DFT results

r2SCAN on r2SCAN+rVV10 geometries gives intact adsorbed Si(nPr)(OMe)3 on SiO₂ (amorphous, dried, strained and exposed Si, free OH: 1.4/nm²) (adsorbed at a surface density of 0.69 × 10¹⁴ per cm²) (remark: one small patch, and a learned potential made the glass; the surface is metastable, as it has a lower form) a change in vacuum level on adsorption (after minus before) of -1.24 eV.